Calculated properties

PtAl7 [#166] / PET-OMat-S (machine-learned potential) / C44 25.97 GPa / Poisson's ratio (Hill) 0.381 / longitudinal wave velocity of the polycrystalline aggregate 4.796 km s⁻¹ / transverse elastic wave velocity in the polycrystal 2.101 km s⁻¹ / Debye temperature from elastic wave velocities 279.1 K